DFT results

| Formula | System | Theory | Result |
|---|---|---|---|
| hydroxylated α-Al2O3 (0001) facet with bridge-bonded OH at a surface concentration of 15.3/nm² | O atom (bonded to C and Zr; one of 4 alike) of intact adsorbed Zr(OMe)4, areal coverage of 0.73 per square nanometer | r2SCAN+rVV10 | O–C bond length 1.39 Å; O–Zr bond length 1.95 Å; height above the topmost non-hydrogen atom of the adsorbate-free surface 3.9 Å |
| clean Mo(110) surface | O atom (bonded to C and Ti, and to 2 Mo of the surface) of intact adsorbed Ti(OiPr)4, areal coverage of 0.65 per square nanometer | r2SCAN+rVV10 | O–C bond length 1.46 Å; O–Ti bond length 2.02 Å; d_min(O_ads–Mo_surf) 2.25 Å; d_max(O–Mo_surf) 2.39 Å; height above the topmost non-hydrogen atom of the adsorbate-free surface 1.9 Å |
| (-111) face of monoclinic-phase HfO2 hydroxylated to 2.3 terminal and 2.3 bridging OH nm⁻² with 2.3 coadsorbed H2O nm⁻² | O atom (bonded to C; accepting an H bond from O; one of 5 alike) of intact adsorbed Mo(CO)6, areal coverage of 0.76 per square nanometer | r2SCAN+rVV10 | O–C bond length 1.14 Å; acceptor···H separation in the H bond accepted from O–H 2.24 Å; height above the topmost non-hydrogen atom of the adsorbate-free surface 2.0 Å |